Computed values

Al substituting for Sc at the metastable form of the coincidence interface of Al3Sc(111) with N-terminated wurtzite AlN(000-1) (most stable configuration, interfacial area of 1.16 nm² per antisite, 4:13 surface-cell matching, rotated 13.9°, strains of 3.2% and 3.2% applied to AlN) was studied in r²SCAN (remark: an idealized interface, with no sites tried inside the AlN; the clean interface may be only metastable), where its d_min(Al-N) at the antisite atom equals 1.96 angstrom, its d_min(Al-Al) from the antisite atom equals 2.61 angstrom, its Al antisite Bader charge equals 0.15 e and its Voronoi volume at the Al antisite site equals 19.2 Å^3.